Simulation summary

We ran optB88-vdW on a 2D slab of vanadium(IV) selenide (-0.5% uniaxial strain along the shortest lattice vector) (remark: not the ground state) and found that its calculated bandgap energy is 0.00 eV.
When MgSn2GeO4 (space group Cm) is calculated with GLLB-SC, the electron effective mass m* is 0.66 m0.
We ran r2SCAN+D3(BJ) on BAl3P2As2 (space group P3m1) and found that its volume per atom is 19.3 Å³/atom.
When a 2D slab of ordered W0.5Mo0.5SSe is calculated with PBE, the calculated bandgap energy is 1.57 eV.
When Pt2CuAl6 (space group P-3m1) (6 GPa) is calculated with r2SCAN, the lattice parameter a is 4.049 angstrom, the c is 10.13 angstrom, the ρ_calc is 7.107 g/cc, the average nearest-neighbor distance is 2.479 angstrom, the min. Al–1NN distance is 2.446 angstrom and the longest center-to-vertex distance in the Al coordination polyhedron is 2.963 angstrom.
We ran PBE on ordered Ta0.25Nb0.75O2 (space group Pmmm) ((010)-plane biaxial strain: -1%) and found that its longest center-to-vertex distance in the O coordination polyhedron is 2.084 angstrom and its relative change in the (010) interplanar spacing is 0.410 %.
We ran PBEsol on delafossite CuLaO2 and found that its ε(0) is 12.4.
We ran PBEsol on barium calcium tungsten oxide (space group I4/m) and found that its softest optical mode frequency at q = 0 (negative if unstable) is 40.71 cm⁻¹, its average high-frequency dielectric constant is 4.585, its orientationally averaged refractive index in the long-wavelength limit is 2.141 and its optical birefringence (extraordinary minus ordinary) is 0.018.
When GaBNSb (space group Pmm2) is calculated with PBEsol, the volume per atom is 16.7 Å³/atom.
When ordered In0.5Al0.5P0.5As0.5 (space group R3m) ((0001)-plane biaxial strain: -2%) is calculated with PBEsol, the relative change in the (0001) interplanar spacing is 1.197 %.
When Pt2Sn (space group P6_3/mmc) (20 GPa) is calculated with r2SCAN, the lattice parameter a is 4.450 angstrom, the c is 5.515 angstrom, the ρ_calc is 17.87 g/cc, the average nearest-neighbor distance is 2.632 angstrom and the ⟨d_NN⟩ (Sn site, 3-fold coordination) is 2.569 angstrom.
When barium ferroniobate (space group P4/mmm) is calculated with PET-OMat-S (machine-learned potential) (remark: not the ground state; without LO-TO splitting), the top zone-centre optical mode is 659 cm⁻¹.
We ran PBEsol on Pb2SnNb3O9 (space group P-3m1) (+2% uniaxial strain along [11-20]) and found that its density of electronic states g(E) within roughly 0.4 eV on either side of the Fermi level is 0.349 states/eV per atom, its energy relative to the unstrained structure is 1.060 meV atom⁻¹ and its σ (uniaxial, tension positive) is 1.551 GPa.
We ran WC on LiCaSb (space group P4/nmm) ((001)-plane biaxial strain: +2%) and found that its calculated bandgap energy is 0.87 eV.
When ordered Hg0.5Zn0.5Te (space group R-3m) is calculated with PBE, the density of electronic states g(E) within roughly 0.2 eV on either side of the Fermi level is 0.591 states/eV per atom and the average band velocity magnitude at E_F is 6.073 10⁵ m/s.
We ran PBEsol on KBiTi2O6 (space group Amm2) and found that its formation enthalpy is -2.55 eV atom⁻¹.